DFT results

Compound, Space group, System, Functional, Remark, Result
Ru, P63/mmc, "step along [-12-10] on the (10-10) surface, unreconstructed, terrace ending in a close pair of planes, one layer high, from the vicinal (40-41) surface with terraces 16.9 Å wide, lowest-energy edge termination in PBEsol, whose least coordinated atom is Ru with 8 neighbours, for the Ru atom with 9 neighbours within 3.15 Å", GGA-PBEsol, -, z − z_bulk (z along the outward normal of the vicinal surface) -0.05 angstrom; mean bond strain with respect to the bulk crystal -0.8 %; centroid of the occupied d-projected DOS with respect to EF -2.75 eV
Rh, Fm-3m, "{100}-microfaceted close-packed step (A step) on the (111) surface, vicinal (335), 8.5 Å terraces, step height 1 ML, no reconstruction, Rh site with CN = 10 for r_cut = 3.20 Å", GGA-PBEsol, -, z − z_bulk (z along the outward normal of the vicinal surface) 0.04 angstrom; mean bond strain with respect to the bulk crystal 0.0 %; centroid of the occupied d-projected DOS with respect to EF -2.67 eV
Al2O3 (10-11), R-3c, "corundum phase, O atom 0.82 Å beneath the top atom of a relaxed 1×1 slab (15.7 Å thick) with two O-terminated surfaces, cleaved between layers separated by 0.44 Å", r²SCAN, -, outward displacement from the ideal bulk position 0.07 angstrom; displacement parallel to the surface from the ideal bulk site 0.24 angstrom; q_Bader -1.66 e; nearest O–Al separation 1.768 angstrom
Cu, Fm-3m, "kink in the step along [011] on the (100) surface, unreconstructed, from the vicinal (29 -5 3) surface with kinks 10.1 Å apart and terraces 9.1 Å wide, for the Cu atom with 9 neighbours within 3.03 Å", GGA-PBEsol, -, z − z_bulk (z along the outward normal of the vicinal surface) 0.01 angstrom; mean bond strain with respect to the bulk crystal -0.3 %; centroid of the occupied d-projected DOS with respect to EF -2.56 eV
CSi (10-11), P6_3mc, "4H polytype, 15.5 Å slab, relaxed in the 1×1 cell, cut between atomic planes 0.48 Å apart, with Si outermost on one side and C on the other, on the side cut with Si outermost, for the outermost Si atom", r²SCAN, may depend on the slab's thickness, outward displacement from the ideal bulk position -0.07 angstrom; displacement parallel to the surface from the ideal bulk site 1.09 angstrom; q_Bader 1.92 e; nearest Si–C separation 1.883 angstrom; magnetic moment on the atom 0.24 μB
Ir, Fm-3m, "surface step with line direction [010] on the (100) plane, vicinal (501), 9.6 Å terraces, step height 1 ML, no reconstruction, avg. over Ir sites with CN = 8 for r_cut = 3.25 Å", GGA-PBEsol, -, z − z_bulk (z along the outward normal of the vicinal surface) -0.11 angstrom; mean bond strain with respect to the bulk crystal -1.5 %; centroid of the occupied d-projected DOS with respect to EF -2.98 eV
NTi (311), Fm-3m, "slab thickness 15.3 Å, surface cell 1×1, ions relaxed, plane spacing d = 0.64 Å at the cut, as-cut terminations N and Ti, Ti side, N atom at depth 1.71 Å (outermost atom at 0)", r²SCAN, r2SCAN probably overstates the clean faces' magnetism, outward displacement from the ideal bulk position 0.03 angstrom; displacement parallel to the surface from the ideal bulk site 0.03 angstrom; q_Bader -1.89 e; nearest N–Ti separation 1.986 angstrom; magnetic moment on the atom 0.00 μB
Ta, Im-3m, "surface step with line direction [1-10] on the (110) plane, vicinal (5 5 -2), 8.2 Å terraces, step height 1 ML, no reconstruction, Ta site with CN = 11 for r_cut = 3.41 Å", GGA-PBEsol, -, z − z_bulk (z along the outward normal of the vicinal surface) -0.01 angstrom; mean bond strain with respect to the bulk crystal -0.7 %; centroid of the occupied d-projected DOS with respect to EF -1.58 eV
Mo, Im-3m, "surface step with line direction [1-10] on the (110) plane, vicinal (9 9 -2), 14.1 Å terraces, step height 1 ML, no reconstruction, Mo site with CN = 11 for r_cut = 3.25 Å", GGA-PBEsol, -, z − z_bulk (z along the outward normal of the vicinal surface) 0.01 angstrom; mean bond strain with respect to the bulk crystal -0.6 %; centroid of the occupied d-projected DOS with respect to EF -2.50 eV
MoSi2, -, "surface step with line direction [3-31] on the (110) plane, C11b structure, unreconstructed, one layer high, from the vicinal (4 3 -3) surface with terraces 7.9 Å wide, mean over the Si atoms with 6 neighbours within 3.13 Å", GGA-PBEsol, -, z − z_bulk (z along the outward normal of the vicinal surface) -0.10 angstrom; mean bond strain with respect to the bulk crystal -1.2 %
Si2W, -, "surface step with line direction [1-10] on the (110) plane, C11b structure, unreconstructed, one layer high, from the vicinal (1 1 -1) surface with terraces 7.8 Å wide, third lowest-energy edge termination in PBEsol at midway chemical potentials, whose least coordinated atom is W with 5 neighbours, with 1 fewer Si atom per period than the crystal and its terraces would have, mean over the Si atoms with 8 neighbours within 3.13 Å", GGA-PBEsol, -, z − z_bulk (z along the outward normal of the vicinal surface) 0.01 angstrom; mean bond strain with respect to the bulk crystal 0.0 %
Al, Fm-3m, "densely packed step exposing a triangular microfacet (step B) on the (111) facet, vicinal (553), 10.7 Å terraces, step height 1 ML, no reconstruction, Al site with CN = 11 for r_cut = 3.41 Å", GGA-PBEsol, -, z − z_bulk (z along the outward normal of the vicinal surface) 0.11 angstrom; mean bond strain with respect to the bulk crystal 0.5 %
RuAl, Pm-3m, "step along [011] on the Al-ended (100) surface, unreconstructed, one layer high, from the vicinal (6 -1 1) surface with terraces 12.6 Å wide, second lowest-energy edge termination in PBEsol at midway chemical potentials, whose least coordinated atom is Al with 4 neighbours, with 1 more Al atom per period than the crystal and its terraces would have, for the Al atom with 8 neighbours within 3.09 Å", GGA-PBEsol, -, z − z_bulk (z along the outward normal of the vicinal surface) -0.23 angstrom; mean bond strain with respect to the bulk crystal -2.7 %
CoSi2, -, "open [11-2] step on the (111) surface, fluorite structure, unreconstructed, terrace ending in a whole Si-Co-Si layer, one layer high, from the vicinal (132) surface with terraces 7.5 Å wide, third lowest-energy edge termination in PBEsol at midway chemical potentials, whose least coordinated atom is Co with 4 neighbours, with 1 fewer Si atom per period than the crystal and its terraces would have, mean over the Si atoms with 6 neighbours within 2.76 Å", GGA-PBEsol, -, z − z_bulk (z along the outward normal of the vicinal surface) -0.17 angstrom; mean bond strain with respect to the bulk crystal -2.9 %
RuSi (100), Pm-3m, "top Si atom on the Si termination, 17.5 Å thick (1×1) slab with opposite Ru and Si terminations, cut between layers 1.46 Å apart and relaxed", r²SCAN, r2SCAN probably overstates the clean faces' magnetism, outward displacement from the ideal bulk position 0.02 angstrom; displacement parallel to the surface from the ideal bulk site 0.00 angstrom; q_Bader 0.43 e; nearest Si–Ru separation 2.539 angstrom
Be (10-11), P6_3/mmc, "15.5 Å slab model cleaved across an interlayer gap of 1.43 Å, relaxed with (1×1) periodicity, Be atom nearest the vacuum", r²SCAN, -, outward displacement from the ideal bulk position -0.03 angstrom; displacement parallel to the surface from the ideal bulk site 0.01 angstrom; closest Be–Be separation 2.152 angstrom
W, Im-3m, "surface step with line direction [1-10] on the (110) plane, vicinal (7 7 -2), 11.1 Å terraces, step height 1 ML, no reconstruction, W site with CN = 9 for r_cut = 3.28 Å", GGA-PBEsol, -, z − z_bulk (z along the outward normal of the vicinal surface) -0.14 angstrom; mean bond strain with respect to the bulk crystal -2.1 %; centroid of the occupied d-projected DOS with respect to EF -2.43 eV
BaO3Ti (100), P4mm, "tetragonal perovskite structure, 15.9 Å slab, relaxed in the 1×1 cell, cut between atomic planes 1.99 Å apart, with Ti and O outermost on one side and Ba and O on the other, on the side cut with Ti and O outermost, for the outermost O atom", r²SCAN, "in r2SCAN the structure is unstable, or nearly so, even before it's strained; may depend on the slab's thickness", outward displacement from the ideal bulk position 0.04 angstrom; displacement parallel to the surface from the ideal bulk site 0.11 angstrom; q_Bader -1.24 e; nearest O–Ti separation 1.855 angstrom
LiNbO3, R3c, "(01-12) surface, LiNbO3-type structure, 18.7 Å slab, relaxed in the 1×1 cell, cut between atomic planes 0.98 Å apart, with Li outermost on one side and O on the other, on the side cut with Li outermost, for the outermost Li atom", r²SCAN, may depend on the slab's thickness, outward displacement from the ideal bulk position -0.18 angstrom; displacement parallel to the surface from the ideal bulk site 0.36 angstrom; q_Bader 0.91 e; nearest Li–O separation 1.868 angstrom
NiAl, Pm-3m, "step along [011] on the Al-ended (100) surface, unreconstructed, one layer high, from the vicinal (5 -1 1) surface with terraces 10.1 Å wide, lowest-energy edge termination in PBEsol at midway chemical potentials, whose least coordinated atom is Al with 7 neighbours, with 1 fewer Al atom per period than the crystal and its terraces would have, for the Al atom with 10 neighbours within 2.98 Å", GGA-PBEsol, -, z − z_bulk (z along the outward normal of the vicinal surface) 0.05 angstrom; mean bond strain with respect to the bulk crystal 0.1 %
La2O3 (0001), P-3m1, "A-type structure, 18.4 Å slab, relaxed in the 1×1 cell, cut between atomic planes 1.79 Å apart, with O outermost on both sides, for the La atom 0.61 Å below the outermost atom", r²SCAN, -, outward displacement from the ideal bulk position 0.00 angstrom; displacement parallel to the surface from the ideal bulk site 0.00 angstrom; q_Bader 2.09 e; nearest La–O separation 2.35 angstrom
CZr (110), Fm-3m, "16.7 Å slab model cleaved across an interlayer gap of 1.67 Å, relaxed with (1×1) periodicity, each face ending in Zr and C, C atom nearest the vacuum", r²SCAN, -, outward displacement from the ideal bulk position -0.09 angstrom; displacement parallel to the surface from the ideal bulk site 0.00 angstrom; q_Bader -1.73 e; nearest C–Zr separation 2.266 angstrom
TaN, P-6m2, "(10-10) surface, WC-type structure, 17.8 Å slab, relaxed in the 1×1 cell, cut between atomic planes 1.70 Å apart, with N outermost on one side and Ta on the other, on the side cut with Ta outermost, for the outermost N atom", r²SCAN, -, outward displacement from the ideal bulk position 1.13 angstrom; displacement parallel to the surface from the ideal bulk site 1.44 angstrom; q_Bader -1.64 e; nearest N–Ta separation 2.109 angstrom
Co, P6_3/mmc, "open [1-100] step on the (0001) surface, unreconstructed monatomic steps, vicinal (1 1 -2 10) surface, terrace width 6.1 Å, averaged over the two alternating steps and over Co atoms with coordination number 8 (cutoff 2.92 Å)", GGA-PBEsol, -, z − z_bulk (z along the outward normal of the vicinal surface) -0.09 angstrom; mean bond strain with respect to the bulk crystal -1.5 %; centroid of the occupied d-projected DOS with respect to EF -2.01 eV; magnetic moment on the atom 1.73 μB
NiSi2, -, "A step (close-packed, with a square microfacet) on the (111) surface, fluorite structure, unreconstructed, terrace ending in a whole Si-Ni-Si layer, one layer high, from the vicinal (335) surface with terraces 12.1 Å wide, third lowest-energy edge termination in PBEsol at midway chemical potentials, whose least coordinated atom is Ni with 4 neighbours, with 1 fewer Si atom per period than the crystal and its terraces would have, for the Ni atom with 4 neighbours within 2.80 Å", GGA-PBEsol, -, z − z_bulk (z along the outward normal of the vicinal surface) -0.21 angstrom; mean bond strain with respect to the bulk crystal -5.3 %; centroid of the occupied d-projected DOS with respect to EF -2.38 eV
O2Si (0001), P3_121, "α-quartz structure, 16.2 Å slab, relaxed in the 1×1 cell, cut between atomic planes 0.54 Å apart, with O outermost on both sides, for the Si atom 0.66 Å below the outermost atom", r²SCAN, "may depend on the slab's thickness; the slab may have begun to change phase, so it may depend on the thickness", outward displacement from the ideal bulk position 0.80 angstrom; displacement parallel to the surface from the ideal bulk site 1.37 angstrom; q_Bader 3.25 e; nearest Si–O separation 1.608 angstrom
N4Si3 (10-11), P6_3/m, "β-Si3N4-type structure, 15.9 Å slab, relaxed in the 1×1 cell, cut between atomic planes 0.26 Å apart, with N outermost on both sides, for the N atom 0.75 Å below the outermost atom", r²SCAN, may depend on the slab's thickness, outward displacement from the ideal bulk position -0.29 angstrom; displacement parallel to the surface from the ideal bulk site 0.68 angstrom; q_Bader -2.26 e; nearest N–Si separation 1.734 angstrom
Al3Sc (100), Pm-3m, "L12 structure, 16.3 Å slab, relaxed in the 1×1 cell, cut between atomic planes 2.04 Å apart, with Al and Sc outermost on one side and Al on the other, on the side cut with Al and Sc outermost, for the Al atom 2.05 Å below the outermost atom", r²SCAN, -, outward displacement from the ideal bulk position 0.04 angstrom; displacement parallel to the surface from the ideal bulk site 0.00 angstrom; q_Bader -0.41 e; closest Al–Al separation 2.809 angstrom
CNb (211), Fm-3m, "15.6 Å slab, relaxed in the 1×1 cell, a cut that shares one atomic plane's atoms between the two sides, with C outermost on one side and Nb on the other, on the side cut with Nb outermost, for the Nb atom 1.67 Å below the outermost atom", r²SCAN, may depend on the slab's thickness; r2SCAN probably overstates the clean faces' magnetism, outward displacement from the ideal bulk position -0.04 angstrom; displacement parallel to the surface from the ideal bulk site 0.10 angstrom; q_Bader 1.54 e; nearest Nb–C separation 2.137 angstrom
TiO2, P42/mnm, "(110) surface, rutile-type structure, 16.3 Å slab, relaxed in the 1×1 cell, cut between atomic planes 0.71 Å apart, with O outermost on both sides, for the O atom 1.10 Å below the outermost atom", r²SCAN, may depend on the slab's thickness, outward displacement from the ideal bulk position 0.16 angstrom; displacement parallel to the surface from the ideal bulk site 0.06 angstrom; q_Bader -1.21 e; nearest O–Ti separation 1.941 angstrom